Calculated properties

monoclinic HfO2(-111) fluorinated to 18.3 F atoms/nm², surface Hf atom (bonded to 4 F and O, and to 2 O of the adsorbate; 0.3 Å above the adsorbate-free surface's top heavy atom) beside intact adsorbed Si(OEt)4, adsorbed at a surface density of 0.76 × 10¹⁴ per cm²; HSE06 ΔSCF on r²SCAN+rVV10 geometries (remark: its lab check passed, but had no case like this; the surface is metastable, as it has a lower form; its calibration, in a metal, may not carry over; a bond of the surface opens; less sure for a transition metal in a compound); BE(Hf 4f7/2) relative to E_vac of the surface prior to adsorption (single-line experimental calibration) 24.78 eV